Relaxed structures from a DFT study of these cases, among others:
- the reaction HF(g) → HF(surface, split or whole) on diamond(111), with one H on each top C atom, after adsorbing 1.1 HF per nm²
- the removal of one surface atom as CF(g) on diamond(111), with one H on each top C atom, after adsorbing 1.1 HF per nm²
- the removal of one surface atom as CH(g) on diamond(111), with one H on each top C atom
- the reaction HF(g) → HF(surface, split or whole) on diamond(111), with one H on each top C atom, after adsorbing 2.3 HF per nm²
- the removal of one surface atom as CF2(g) on diamond(111), with one H on each top C atom, after adsorbing 2.3 HF per nm²
- the reaction HF(g) → HF(surface, split or whole) on diamond(111), with one H on each top C atom, after adsorbing 3.4 HF per nm²
- the removal of one surface atom as CH2(g) on diamond(111), with one H on each top C atom, after adsorbing 3.4 HF per nm²
- the removal of one surface atom as CF2(g) on diamond(111), with one H on each top C atom, after adsorbing 3.4 HF per nm²

They can include metastable forms and reference structures, such as a clean host or a free molecule. Learned potentials proposed many of the starting structures, and made any amorphous part.

The surface at one coverage (C96FH33), relaxed in r2SCAN+rVV10 with the first 48 atoms held:
130
Lattice="10.0616 0 0 -5.0308 8.7136 0 0 0 26" pbc="T T F"
H 1.258 0.726 2
H 3.773 0.726 2
H 6.288 0.726 2
H 8.804 0.726 2
H 0 2.905 2
H 2.515 2.905 2
H 5.031 2.905 2
H 7.546 2.905 2
H -1.258 5.083 2
H 1.258 5.083 2
H 3.773 5.083 2
H 6.288 5.083 2
H -2.515 7.261 2
H 0 7.261 2
H 2.515 7.261 2
H 5.031 7.261 2
C 1.258 0.726 3.101
C 3.773 0.726 3.101
C 6.288 0.726 3.101
C 8.804 0.726 3.101
C 0 2.905 3.101
C 2.515 2.905 3.101
C 5.031 2.905 3.101
C 7.546 2.905 3.101
C -1.258 5.083 3.101
C 1.258 5.083 3.101
C 3.773 5.083 3.101
C 6.288 5.083 3.101
C -2.515 7.261 3.101
C 0 7.261 3.101
C 2.515 7.261 3.101
C 5.031 7.261 3.101
C 0 0 3.615
C 2.515 0 3.615
C 5.031 0 3.615
C 7.546 0 3.615
C -1.258 2.178 3.615
C 1.258 2.178 3.615
C 3.773 2.178 3.615
C 6.288 2.178 3.615
C -2.515 4.357 3.615
C 0 4.357 3.615
C 2.515 4.357 3.615
C 5.031 4.357 3.615
C -3.773 6.535 3.615
C -1.258 6.535 3.615
C 1.258 6.535 3.615
C 3.773 6.535 3.615
C 5.029 0.001 5.138
C 7.548 0.001 5.138
C 1.258 6.533 5.138
C 1.258 2.178 5.157
C 3.776 2.175 5.162
C 6.289 2.175 5.164
C 8.801 2.175 5.162
C -2.515 4.357 5.156
C 0.001 4.361 5.162
C 2.514 4.361 5.162
C 5.03 4.357 5.156
C -3.773 6.536 5.156
C -1.254 6.537 5.164
C 3.77 6.537 5.164
C -2.511 8.713 5.162
C 5.027 8.713 5.162
C 1.258 7.987 5.551
C 5.04 1.441 5.682
C 7.537 1.441 5.682
C -0.002 1.451 5.671
C 2.517 1.451 5.671
C -1.257 3.63 5.666
C 1.258 3.633 5.671
C 3.772 3.63 5.666
C 6.288 3.63 5.67
C -2.514 5.81 5.669
C 0.005 5.823 5.682
C 2.51 5.823 5.682
C 5.03 5.81 5.67
C -3.773 7.988 5.666
C -1.243 7.985 5.682
C 3.759 7.985 5.682
H 1.258 7.988 6.595
C 5.032 1.439 7.247
C 7.545 1.439 7.247
C 0.001 1.453 7.218
C 2.515 1.453 7.218
C -1.256 3.63 7.206
C 1.258 3.63 7.218
C 3.772 3.63 7.206
C 6.288 3.63 7.216
C -2.515 5.809 7.216
C 0.011 5.817 7.247
C 2.504 5.817 7.247
C 5.03 5.809 7.216
C -3.773 7.989 7.206
C -1.245 7.993 7.247
C 3.761 7.993 7.247
C 1.258 0.726 7.702
C 3.767 0.73 7.724
C 8.81 0.73 7.724
C 0 2.905 7.702
C 2.515 2.905 7.702
C 5.024 2.91 7.701
C 7.553 2.91 7.701
C -1.259 5.074 7.701
C 1.258 5.076 7.724
C 3.774 5.074 7.701
C 6.288 5.083 7.704
C -2.523 7.265 7.701
C 5.039 7.265 7.701
C 6.289 0.817 7.912
C -0.078 7.216 7.912
C 2.594 7.216 7.912
C 1.258 7.987 8.255
H 1.258 0.72 8.806
H 3.753 0.738 8.828
H 8.824 0.738 8.828
H -0.006 2.908 8.806
H 2.521 2.908 8.806
H 5.011 2.926 8.804
H 7.566 2.926 8.804
H -1.267 5.055 8.804
H 1.258 5.059 8.828
H 3.782 5.055 8.804
H 6.289 5.083 8.808
H -2.544 7.268 8.804
H 5.059 7.268 8.804
H 6.288 1.236 8.924
H -0.441 7.007 8.924
H 2.957 7.006 8.924
F 1.258 7.988 9.703

The surface at one coverage (C96F2H34), relaxed in r2SCAN+rVV10 with the first 48 atoms held:
132
Lattice="10.0616 0 0 -5.0308 8.7136 0 0 0 26" pbc="T T F"
H 1.258 0.726 2
H 3.773 0.726 2
H 6.288 0.726 2
H 8.804 0.726 2
H 0 2.905 2
H 2.515 2.905 2
H 5.031 2.905 2
H 7.546 2.905 2
H -1.258 5.083 2
H 1.258 5.083 2
H 3.773 5.083 2
H 6.288 5.083 2
H -2.515 7.261 2
H 0 7.261 2
H 2.515 7.261 2
H 5.031 7.261 2
C 1.258 0.726 3.101
C 3.773 0.726 3.101
C 6.288 0.726 3.101
C 8.804 0.726 3.101
C 0 2.905 3.101
C 2.515 2.905 3.101
C 5.031 2.905 3.101
C 7.546 2.905 3.101
C -1.258 5.083 3.101
C 1.258 5.083 3.101
C 3.773 5.083 3.101
C 6.288 5.083 3.101
C -2.515 7.261 3.101
C 0 7.261 3.101
C 2.515 7.261 3.101
C 5.031 7.261 3.101
C 0 0 3.615
C 2.515 0 3.615
C 5.031 0 3.615
C 7.546 0 3.615
C -1.258 2.178 3.615
C 1.258 2.178 3.615
C 3.773 2.178 3.615
C 6.288 2.178 3.615
C -2.515 4.357 3.615
C 0 4.357 3.615
C 2.515 4.357 3.615
C 5.031 4.357 3.615
C -3.773 6.535 3.615
C -1.258 6.535 3.615
C 1.258 6.535 3.615
C 3.773 6.535 3.615
C 5.029 0.001 5.138
C 7.548 0.001 5.137
C 1.258 6.533 5.138
C 1.258 2.178 5.157
C 3.776 2.175 5.162
C 6.289 2.175 5.164
C 8.801 2.175 5.162
C -2.515 4.357 5.156
C 0.001 4.361 5.162
C 2.514 4.361 5.162
C 5.03 4.357 5.156
C -3.773 6.536 5.156
C -1.255 6.537 5.164
C 3.77 6.537 5.164
C -2.512 8.713 5.162
C 5.027 8.713 5.162
C 1.258 7.987 5.548
C 5.04 1.441 5.682
C 7.537 1.441 5.682
C -0.001 1.452 5.671
C 2.517 1.451 5.672
C -1.257 3.63 5.667
C 1.258 3.632 5.671
C 3.773 3.63 5.667
C 6.289 3.63 5.67
C -2.515 5.809 5.67
C 0.005 5.823 5.682
C 2.511 5.823 5.682
C 5.03 5.81 5.67
C -3.773 7.988 5.667
C -1.244 7.985 5.682
C 3.759 7.985 5.682
H 1.258 7.988 6.594
C 5.031 1.439 7.247
C 7.547 1.439 7.246
C 0.001 1.453 7.216
C 2.514 1.453 7.219
C -1.256 3.629 7.207
C 1.258 3.629 7.218
C 3.771 3.63 7.207
C 6.289 3.63 7.217
C -2.515 5.809 7.216
C 0.011 5.815 7.246
C 2.504 5.815 7.245
C 5.03 5.81 7.217
C -3.774 7.99 7.207
C -1.247 7.994 7.246
C 3.762 7.995 7.246
C 1.257 0.726 7.703
C 3.766 0.73 7.724
C 8.812 0.731 7.724
C 0 2.904 7.703
C 2.515 2.904 7.703
C 5.024 2.91 7.702
C 7.553 2.91 7.702
C -1.259 5.074 7.702
C 1.258 5.075 7.723
C 3.774 5.074 7.702
C 6.288 5.083 7.705
C -2.524 7.265 7.702
C 5.039 7.265 7.704
C 6.29 0.816 7.91
C -0.079 7.215 7.909
C 2.594 7.215 7.909
C 1.257 7.986 8.227
H 1.254 0.72 8.806
H 3.75 0.738 8.828
H 8.834 0.741 8.825
H -0.006 2.905 8.806
H 2.52 2.907 8.806
H 5.011 2.927 8.805
H 7.567 2.925 8.804
H -1.267 5.055 8.804
H 1.258 5.058 8.827
H 3.782 5.055 8.804
H 6.288 5.084 8.808
H -2.545 7.268 8.804
H 5.056 7.271 8.806
H 6.289 1.233 8.924
H -0.439 7.008 8.922
H 2.96 7 8.919
F 1.239 7.98 9.724
H 2.594 8.324 10.586
F 3.428 8.503 10.981

The surface at one coverage (C96F3H35), relaxed in r2SCAN+rVV10 with the first 48 atoms held:
134
Lattice="10.0616 0 0 -5.0308 8.7136 0 0 0 26" pbc="T T F"
H 1.258 0.726 2
H 3.773 0.726 2
H 6.288 0.726 2
H 8.804 0.726 2
H 0 2.905 2
H 2.515 2.905 2
H 5.031 2.905 2
H 7.546 2.905 2
H -1.258 5.083 2
H 1.258 5.083 2
H 3.773 5.083 2
H 6.288 5.083 2
H -2.515 7.261 2
H 0 7.261 2
H 2.515 7.261 2
H 5.031 7.261 2
C 1.258 0.726 3.101
C 3.773 0.726 3.101
C 6.288 0.726 3.101
C 8.804 0.726 3.101
C 0 2.905 3.101
C 2.515 2.905 3.101
C 5.031 2.905 3.101
C 7.546 2.905 3.101
C -1.258 5.083 3.101
C 1.258 5.083 3.101
C 3.773 5.083 3.101
C 6.288 5.083 3.101
C -2.515 7.261 3.101
C 0 7.261 3.101
C 2.515 7.261 3.101
C 5.031 7.261 3.101
C 0 0 3.615
C 2.515 0 3.615
C 5.031 0 3.615
C 7.546 0 3.615
C -1.258 2.178 3.615
C 1.258 2.178 3.615
C 3.773 2.178 3.615
C 6.288 2.178 3.615
C -2.515 4.357 3.615
C 0 4.357 3.615
C 2.515 4.357 3.615
C 5.031 4.357 3.615
C -3.773 6.535 3.615
C -1.258 6.535 3.615
C 1.258 6.535 3.615
C 3.773 6.535 3.615
C 2.512 4.36 5.144
C 5.035 4.36 5.143
C -3.768 6.535 5.146
C -1.258 6.535 5.147
C 1.253 6.535 5.147
C 2.517 0.005 5.162
C 5.028 0.006 5.162
C 1.262 2.178 5.167
C 3.773 2.186 5.159
C 6.284 2.178 5.166
C 8.804 2.174 5.155
C 0.004 4.352 5.159
C 7.542 4.352 5.159
C 3.774 6.53 5.166
C 2.515 8.71 5.154
C 5.032 8.71 5.156
C 3.773 3.65 5.595
C 0.001 1.448 5.671
C 7.545 1.448 5.67
C 2.52 1.466 5.691
C 5.026 1.466 5.691
C -1.258 3.627 5.66
C 1.275 3.624 5.688
C 6.271 3.624 5.687
C -2.508 5.806 5.659
C -0.007 5.806 5.658
C 2.503 5.806 5.669
C 5.045 5.804 5.668
C -3.771 7.985 5.665
C -1.258 7.989 5.668
C 1.255 7.985 5.663
C 3.772 7.98 5.668
H 3.773 3.697 6.661
C -0.002 1.438 7.216
C 7.547 1.439 7.214
C -1.258 3.619 7.201
C -2.491 5.805 7.207
C -0.026 5.805 7.205
C 2.393 5.829 7.203
C 5.15 5.824 7.196
C -3.772 7.978 7.207
C -1.259 7.981 7.213
C 1.249 7.984 7.207
C 3.774 7.966 7.215
C 2.517 1.437 7.258
C 5.029 1.437 7.258
C 1.27 3.634 7.254
C 6.278 3.632 7.252
C -1.258 5.078 7.649
H 4.402 5.227 7.639
C 1.253 0.695 7.701
C 3.773 0.7 7.725
C 6.292 0.7 7.704
C 8.802 0.711 7.707
C -0.008 2.897 7.702
C 7.554 2.896 7.701
C 1.193 5.091 7.713
C 6.35 5.09 7.707
H 3.156 5.277 7.676
C 5.046 7.246 7.705
C -2.508 7.257 7.7
C -0.012 7.255 7.703
C 2.493 7.254 7.677
C 2.418 2.805 7.97
C 5.13 2.803 7.972
C 3.775 3.321 8.502
H 1.24 0.668 8.803
H 3.774 0.671 8.828
H 6.306 0.674 8.803
H 8.801 0.713 8.807
H -0.039 2.899 8.801
H 7.581 2.886 8.798
H 1.199 5.125 8.808
H 6.326 5.126 8.803
H 5.047 7.246 8.805
H -2.514 7.259 8.801
H -0.006 7.257 8.8
H 1.938 2.57 8.925
H 5.611 2.572 8.927
F -1.238 5.086 9.109
F 2.502 7.242 9.097
C 3.78 3.989 9.663
H 2.857 4.285 10.149
H 4.705 4.264 10.157
H -2.288 4.515 10.288
F 7.142 4.168 10.885

The surface at one coverage (C96F4H36), relaxed in r2SCAN+rVV10 with the first 48 atoms held:
136
Lattice="10.0616 0 0 -5.0308 8.7136 0 0 0 26" pbc="T T F"
H 1.258 0.726 2
H 3.773 0.726 2
H 6.288 0.726 2
H 8.804 0.726 2
H 0 2.905 2
H 2.515 2.905 2
H 5.031 2.905 2
H 7.546 2.905 2
H -1.258 5.083 2
H 1.258 5.083 2
H 3.773 5.083 2
H 6.288 5.083 2
H -2.515 7.261 2
H 0 7.261 2
H 2.515 7.261 2
H 5.031 7.261 2
C 1.258 0.726 3.101
C 3.773 0.726 3.101
C 6.288 0.726 3.101
C 8.804 0.726 3.101
C 0 2.905 3.101
C 2.515 2.905 3.101
C 5.031 2.905 3.101
C 7.546 2.905 3.101
C -1.258 5.083 3.101
C 1.258 5.083 3.101
C 3.773 5.083 3.101
C 6.288 5.083 3.101
C -2.515 7.261 3.101
C 0 7.261 3.101
C 2.515 7.261 3.101
C 5.031 7.261 3.101
C 0 0 3.615
C 2.515 0 3.615
C 5.031 0 3.615
C 7.546 0 3.615
C -1.258 2.178 3.615
C 1.258 2.178 3.615
C 3.773 2.178 3.615
C 6.288 2.178 3.615
C -2.515 4.357 3.615
C 0 4.357 3.615
C 2.515 4.357 3.615
C 5.031 4.357 3.615
C -3.773 6.535 3.615
C -1.258 6.535 3.615
C 1.258 6.535 3.615
C 3.773 6.535 3.615
C 2.511 4.361 5.142
C 5.034 4.36 5.144
C -3.768 6.534 5.146
C -1.258 6.533 5.148
C 1.252 6.534 5.145
C 2.518 0.005 5.161
C 5.03 0.004 5.161
C 1.261 2.179 5.167
C 3.773 2.187 5.159
C 6.286 2.179 5.168
C 8.804 2.175 5.154
C 0.003 4.352 5.159
C 7.543 4.352 5.16
C 3.772 6.529 5.166
C 2.515 8.71 5.155
C 5.031 8.711 5.154
C 3.773 3.651 5.595
C 0.001 1.448 5.67
C 7.546 1.448 5.671
C 2.521 1.465 5.688
C 5.026 1.465 5.687
C -1.258 3.626 5.662
C 1.274 3.625 5.686
C 6.272 3.625 5.688
C -2.509 5.806 5.661
C -0.006 5.806 5.66
C 2.5 5.804 5.669
C 5.043 5.806 5.668
C -3.772 7.985 5.662
C -1.257 7.988 5.664
C 1.256 7.984 5.665
C 3.774 7.979 5.668
H 3.774 3.7 6.66
C -0.002 1.442 7.214
C 7.548 1.44 7.216
C -1.258 3.624 7.197
C 1.264 3.635 7.25
C -2.485 5.802 7.203
C -0.03 5.802 7.202
C 2.395 5.823 7.199
C 5.153 5.829 7.202
C -3.765 7.983 7.207
C -1.257 7.974 7.212
C 1.258 7.977 7.207
C 3.772 7.967 7.215
C 2.513 1.44 7.263
C 5.035 1.439 7.26
C 6.279 3.635 7.254
H 3.143 5.228 7.641
C 1.249 0.698 7.708
C 3.775 0.7 7.68
C 6.297 0.692 7.705
C 8.806 0.711 7.708
C -0.013 2.898 7.699
C 7.559 2.899 7.699
C -1.257 5.077 7.689
C 1.191 5.093 7.705
C 6.356 5.095 7.708
H 4.388 5.278 7.672
C 2.501 7.246 7.706
C -2.509 7.25 7.702
C -0.002 7.25 7.699
C 5.052 7.254 7.677
C 2.418 2.81 7.973
C 5.128 2.808 7.976
C 3.772 3.331 8.5
H 1.221 0.67 8.805
H 6.314 0.666 8.804
H 8.807 0.715 8.808
H -0.043 2.908 8.797
H 7.595 2.906 8.8
H -1.255 5.075 8.792
H 1.188 5.12 8.806
H 6.358 5.127 8.807
H -2.512 7.242 8.8
H 0.002 7.241 8.798
H 2.499 7.248 8.805
H 1.925 2.591 8.922
H 5.608 2.575 8.93
F 3.798 0.643 9.148
F 5.044 7.243 9.096
C 3.77 4.021 9.648
H 2.847 4.318 10.131
H 4.693 4.321 10.13
H 2.908 1.133 10.395
F 0.758 3.287 11.01
H 1.345 2.565 11.146
F 2.386 1.294 11.168

The surface at one coverage (C96F4H36), relaxed in r2SCAN+rVV10 with the first 48 atoms held:
136
Lattice="10.0616 0 0 -5.0308 8.7136 0 0 0 26" pbc="T T F"
H 1.258 0.726 2
H 3.773 0.726 2
H 6.288 0.726 2
H 8.804 0.726 2
H 0 2.905 2
H 2.515 2.905 2
H 5.031 2.905 2
H 7.546 2.905 2
H -1.258 5.083 2
H 1.258 5.083 2
H 3.773 5.083 2
H 6.288 5.083 2
H -2.515 7.261 2
H 0 7.261 2
H 2.515 7.261 2
H 5.031 7.261 2
C 1.258 0.726 3.101
C 3.773 0.726 3.101
C 6.288 0.726 3.101
C 8.804 0.726 3.101
C 0 2.905 3.101
C 2.515 2.905 3.101
C 5.031 2.905 3.101
C 7.546 2.905 3.101
C -1.258 5.083 3.101
C 1.258 5.083 3.101
C 3.773 5.083 3.101
C 6.288 5.083 3.101
C -2.515 7.261 3.101
C 0 7.261 3.101
C 2.515 7.261 3.101
C 5.031 7.261 3.101
C 0 0 3.615
C 2.515 0 3.615
C 5.031 0 3.615
C 7.546 0 3.615
C -1.258 2.178 3.615
C 1.258 2.178 3.615
C 3.773 2.178 3.615
C 6.288 2.178 3.615
C -2.515 4.357 3.615
C 0 4.357 3.615
C 2.515 4.357 3.615
C 5.031 4.357 3.615
C -3.773 6.535 3.615
C -1.258 6.535 3.615
C 1.258 6.535 3.615
C 3.773 6.535 3.615
C 0.002 0.002 5.137
C 7.544 0.002 5.137
C 3.773 6.532 5.138
C 1.255 2.176 5.161
C 3.773 2.179 5.157
C 6.291 2.176 5.162
C 8.804 2.175 5.164
C -2.516 4.357 5.155
C 0 4.357 5.155
C 2.516 4.36 5.161
C 5.03 4.36 5.162
C -1.258 6.535 5.156
C 1.26 6.537 5.164
C 6.286 6.537 5.164
C -2.519 8.713 5.162
C 0.004 8.713 5.162
C 3.773 7.988 5.545
C -0.01 1.442 5.682
C 7.556 1.441 5.682
C 2.514 1.452 5.671
C 5.032 1.451 5.672
C -1.258 3.63 5.67
C 1.258 3.631 5.667
C 3.773 3.632 5.672
C 6.288 3.631 5.667
C -2.516 5.809 5.67
C 0.001 5.809 5.67
C 2.52 5.822 5.682
C 5.026 5.823 5.682
C -3.787 7.984 5.682
C -1.258 7.988 5.667
C 1.272 7.985 5.682
H 3.774 7.989 6.593
C 0.001 1.441 7.245
C 7.545 1.441 7.246
C 2.517 1.454 7.216
C 5.029 1.453 7.218
C -1.258 3.631 7.215
C 1.259 3.629 7.205
C 3.773 3.629 7.218
C 6.287 3.629 7.207
C -2.515 5.809 7.216
C -0.001 5.808 7.216
C 2.526 5.814 7.246
C 5.02 5.814 7.246
C -3.783 7.995 7.246
C -1.258 7.989 7.207
C 1.268 7.994 7.245
C 1.266 0.731 7.721
C 3.773 0.726 7.703
C 6.282 0.73 7.724
C 0.006 2.911 7.701
C 2.515 2.905 7.703
C 5.031 2.905 7.703
C 7.54 2.911 7.704
C -1.258 5.082 7.707
C 1.255 5.074 7.702
C 3.773 5.074 7.724
C 6.291 5.074 7.703
C -2.507 7.264 7.703
C -0.008 7.264 7.702
C 8.804 0.818 7.909
C 2.436 7.215 7.907
C 5.109 7.216 7.908
C 3.772 7.987 8.202
H 1.29 0.745 8.823
H 3.771 0.722 8.806
H 6.265 0.739 8.827
H 0.018 2.93 8.8
H 2.506 2.906 8.806
H 5.038 2.908 8.806
H 7.533 2.931 8.804
H -1.259 5.076 8.808
H 1.246 5.052 8.805
H 3.772 5.055 8.827
H 6.302 5.053 8.805
H -2.487 7.266 8.805
H -0.029 7.265 8.804
H 8.799 1.236 8.923
H 2.08 7.01 8.922
H 5.471 7.001 8.92
F 3.743 7.974 9.745
H 4.866 8.4 10.573
F -1.355 3.585 10.883
H -0.522 3.191 11.078
F -4.45 8.675 11.13
H 0.786 1.46 11.211
F 0.901 2.411 11.202

The surface at one coverage (C96F6H38), relaxed in r2SCAN+rVV10 with the first 48 atoms held:
140
Lattice="10.0616 0 0 -5.0308 8.7136 0 0 0 26" pbc="T T F"
H 1.258 0.726 2
H 3.773 0.726 2
H 6.288 0.726 2
H 8.804 0.726 2
H 0 2.905 2
H 2.515 2.905 2
H 5.031 2.905 2
H 7.546 2.905 2
H -1.258 5.083 2
H 1.258 5.083 2
H 3.773 5.083 2
H 6.288 5.083 2
H -2.515 7.261 2
H 0 7.261 2
H 2.515 7.261 2
H 5.031 7.261 2
C 1.258 0.726 3.101
C 3.773 0.726 3.101
C 6.288 0.726 3.101
C 8.804 0.726 3.101
C 0 2.905 3.101
C 2.515 2.905 3.101
C 5.031 2.905 3.101
C 7.546 2.905 3.101
C -1.258 5.083 3.101
C 1.258 5.083 3.101
C 3.773 5.083 3.101
C 6.288 5.083 3.101
C -2.515 7.261 3.101
C 0 7.261 3.101
C 2.515 7.261 3.101
C 5.031 7.261 3.101
C 0 0 3.615
C 2.515 0 3.615
C 5.031 0 3.615
C 7.546 0 3.615
C -1.258 2.178 3.615
C 1.258 2.178 3.615
C 3.773 2.178 3.615
C 6.288 2.178 3.615
C -2.515 4.357 3.615
C 0 4.357 3.615
C 2.515 4.357 3.615
C 5.031 4.357 3.615
C -3.773 6.535 3.615
C -1.258 6.535 3.615
C 1.258 6.535 3.615
C 3.773 6.535 3.615
C 0.002 0.001 5.137
C 7.544 0.001 5.137
C 3.773 6.532 5.137
C 1.255 2.176 5.161
C 3.773 2.179 5.157
C 6.291 2.176 5.161
C 8.804 2.175 5.164
C -2.516 4.357 5.155
C 0 4.357 5.155
C 2.516 4.361 5.162
C 5.03 4.361 5.162
C -1.258 6.535 5.156
C 1.261 6.537 5.164
C 6.286 6.537 5.164
C -2.519 8.713 5.161
C 0.004 8.713 5.162
C 3.773 7.987 5.546
C -0.009 1.442 5.681
C 7.555 1.442 5.682
C 2.514 1.452 5.67
C 5.032 1.451 5.671
C -1.258 3.63 5.67
C 1.258 3.631 5.667
C 3.773 3.633 5.671
C 6.288 3.63 5.667
C -2.516 5.809 5.67
C 0.001 5.809 5.67
C 2.52 5.823 5.682
C 5.026 5.823 5.682
C -3.787 7.984 5.682
C -1.258 7.988 5.667
C 1.272 7.985 5.682
H 3.773 7.988 6.593
C 0 1.44 7.243
C 7.546 1.44 7.245
C 2.517 1.454 7.216
C 5.029 1.453 7.217
C -1.258 3.63 7.216
C 1.259 3.629 7.207
C 3.773 3.629 7.218
C 6.287 3.629 7.207
C -2.516 5.809 7.217
C 0 5.809 7.217
C 2.526 5.815 7.246
C 5.019 5.814 7.246
C -3.784 7.994 7.246
C -1.258 7.99 7.206
C 1.268 7.995 7.246
C 1.265 0.731 7.719
C 3.773 0.726 7.701
C 6.282 0.731 7.724
C 0.007 2.91 7.704
C 2.515 2.905 7.703
C 5.03 2.905 7.703
C 7.54 2.91 7.702
C -1.258 5.082 7.706
C 1.256 5.074 7.703
C 3.773 5.075 7.724
C 6.29 5.074 7.703
C -2.507 7.265 7.702
C -0.008 7.265 7.702
C 8.804 0.818 7.908
C 2.437 7.216 7.909
C 5.109 7.216 7.909
C 3.772 7.99 8.209
H 1.285 0.746 8.821
H 3.774 0.719 8.803
H 6.266 0.74 8.827
H 0.016 2.924 8.805
H 2.509 2.906 8.805
H 5.038 2.909 8.805
H 7.528 2.927 8.802
H -1.258 5.08 8.809
H 1.248 5.054 8.805
H 3.773 5.055 8.827
H 6.298 5.052 8.805
H -2.487 7.269 8.805
H -0.029 7.269 8.805
H 8.804 1.233 8.919
H 2.08 7.011 8.924
H 5.471 7.001 8.92
F 3.748 7.984 9.74
H 4.899 8.381 10.599
F 8.858 1.991 11.081
F 6.348 2.588 11.143
F -4.36 8.451 11.137
H 1.466 0.982 11.189
F 2.11 1.705 11.194
H 5.618 1.976 11.223
H 7.937 2.165 11.172
F 4.452 0.982 11.263
H 3.532 1.277 11.262
